Simulation summary

According to r2SCAN+rVV10, the reaction Si-N + NH3 → Si-NH2 + H-N of one molecule with one Si-N bond in amorphous SiCN:H dielectric whose H atomic fraction is 21% (represented by Si46N32C26H28) (at one 1.73 Å bond picked as typical, with the attacked Si bonded to 1 H, 2 N and 1 C, and the leaving N to 3 Si at angles of 123° and 126° to the bond, in the product) (remark: the glass is a bond-switching model; other bonds change too; the attacked bond doesn't fully break) has a Bader charge of the attacked Si of 2.93 e, a Bader charge of the leaving N of -2.00 e, a Bader charge of the molecule's N of -1.64 e and a Bader charge of the transferred H of 0.39 e.